Calculated properties

| Crystal | Space group | Functional | Computed bandgap energy [eV] |
|---|---|---|---|
| NiBO3 | R-3c | r2SCAN+rVV10 | 0.00 |
| monoclinic Zr$_{2}$Te$_{3}$I$_{4}$ | Cm | r2SCAN+D4 | 1.45 |
| tetragonal BiMgO$_{2}$I | P4mm | DFT (PBE) | 1.85 |
| cubic Rb$_{2}$RaMgBr$_{6}$ | Fm$\bar{3}$m | HSE06 hybrid DFT | 4.87 |